We ran PBEsol on La₃Pd₄Zn₄(121) surface in Immm and found that its electron work function is 3.6 eV. When Sr₂La₂MgTi₃O₁₂ in P1 is calculated with HSE06, the calculated band-gap energy is 3.7 eV. When PN9S in P21/c is calculated with HSE06, the calculated band-gap energy is 4.4 eV. When FeCo₂Al₄ in I4/mmm is calculated with r2SCAN, the volume per atom is 13 Å3/atom. When In₂SiTe₆ in C2/c is calculated with HSE06, the calculated band-gap energy is 1.4 eV. We ran r2SCAN+rVV10 on Mg₃Pd₃Zn₂ in Immm and found that its formation enthalpy is -0.6 eV per atom. We ran r2SCAN+rVV10 on a neutral La vacancy in La4AuTe3 in Cmmm (La-rich) and found that its ΔE_f is 2.5 eV. When Er2Hf2O7 in Fd-3m is calculated with a fit to the RPA's screening (on r2SCAN's bands), the screening wavenumber is 1.43 Å⁻¹. We ran HSE06 on Ba2SiTe2S2 in P21/m and found that its calculated band-gap energy is 2.3 eV. We ran r2SCANh on ordered W₀.₅Mo₀.₅O₂ in P-1 and found that its calculated minimum direct band gap is 0.81 eV, its mass per unit volume is 8.52 g/cc and its E_compound − E_competing phases is -35 meV per atom. We ran r2SCAN, against HSE06's band edges on a Zn interstitial (Znᵢ) in Ti₃W₂O₁₂ in Pbcn and found that its ionization energy of the deepest defect level, measured from the nearer band edge is 0.55 eV. When Ca₄Al₁₅ in R-3m is calculated with r2SCAN, the formation enthalpy is -0.1 eV per atom. When AcNi₂Ge in Pnma is calculated with r2SCAN, the bulk modulus B is 100 GPa. When ZnAlAsSe(11-20) surface in R3m (slab: large) is calculated with the study of adsorption in HSE06+D4 (starting from r2SCAN's structures), the adsorption energy of oxygen from HSE06 with the D4 dispersion correction is 0.13 eV, the adsorption energy of sulfur from HSE06 with the D4 dispersion correction is -0.23 eV and the HSE06+D4 adsorption energy difference (O minus S) is 0.356 eV. We ran r2SCAN on Co₂VGe in Fm-3m and found that its calculated band-gap energy is 0.0 eV. We ran r2SCAN on Ta₅B₆ in Cmmm and found that its bulk modulus B is 306 GPa. We ran r2SCAN on a Be interstitial (Beᵢ) in anticotunnite magnesium silicide and found that its binding energy (BE) of one additional Be atom is -1.18 eV, its relaxation volume of one Be interstitial is 12.5 Å3 and its change in total magnetic moment of the cell on adding one Be atom is 0.00 Bohr magnetons. When TaGa₃ in I4/mmm is calculated with r2SCAN, for its lowest face, the specific surface energy is 1.24 J/m2 and the electron work function is 4.41 eV. When the (100) surface of AgInAl4Se8 in F-43m is calculated with r2SCAN, the surface formation energy is 0.3 J/m2. When an As-on-Se substitution (AsSe) in ordered ZnSe₀.₈₇₅S₀.₁₂₅ in F-43m is calculated with the study of a defect (r2SCAN, against HSE06's band edges), the ΔH_f of the defect at E_F = E_VBM + E_g/2 in its most favorable growth limit is 0.55 eV. We ran r2SCAN+rVV10 on ScInS₃ in Cmc2₁ and found that its effective static dielectric constant seen by a point charge is 11.9. We ran r2SCAN+D4 on CuPt2Te6 in P-31m and found that its volume per atom is 24 Å3/atom. We ran the study of adsorption in HSE06+D4 (starting from r2SCAN's structures) on Ti₅Nb₃(001) surface in Pmm2 and found that its adsorption energy of hydrogen from HSE06 with the D4 dispersion correction is -0.97 eV. We ran r2SCAN+rVV10 on scheelite-type scandium vanadate and found that its net magnetization is 0.0 μB per atom.